Task: estimate the r2SCAN result for the (101) surface plane of diniobium pentoxide in No. 15 (remark: on (101), O next to Nb, H to O).
Answer: energy barrier for H$_2$O dissociation from the molecularly adsorbed state with the chosen functional 0.32 eV and transition-state energy for H$_2$O dissociation with the trial's functional -0.69 eV

Task: estimate the r2SCAN result for the (111) surface plane of CeTh$_7$O$_{16}$ in No. 225 (remark: on the first side of (111), O next to Th, H to O and Th).
Answer: energy barrier for H$_2$O dissociation from the molecularly adsorbed state with the chosen functional 0.09 eV and transition-state energy for H$_2$O dissociation with the trial's functional -0.61 eV